gas-phase dissociation Ta(OMe)3 → Ta(OMe)2 + OCH3 / B2GP-PLYP-D3(BJ)//ωB97X-D3(BJ) (remark: not checked against measurements; a ground state's spin is unsure) / bond dissociation energy (BDE) at 0 K: 4.87 eV